Simulation summary

| crystal | symmetry | system | theory | E_surf [J m-2] |
|---|---|---|---|---|
| tetragonal Fe3Co intermetallic | P4/mmm | (110) surface | RPBE | 2.4 |
| orthorhombic TaNb2Pd intermetallic | Cmmm | (010) surface | DFT (r2SCAN) | 2.3 |
| rhombohedral LaMg2Ni9 intermetallic | R-3m | (01-18) surface | DFT (r2SCAN) | 1.8 |
| hexagonal CeRh3B2 (cerium rhodium boride) | P6/mmm | (30-31) surface | DFT (r2SCAN) | 1.9 |